Calculated properties

Mo substituting for Al at the Σ3 (112)[1-10] symmetric tilt grain boundary in CsCl-type NiAl, 1.24 solute atoms per nm² / PBEsol (remark: not checked against measurements) / segregation energy at the most favorable site relative to the corresponding bulk NiAl site, negative if segregating: -0.23 eV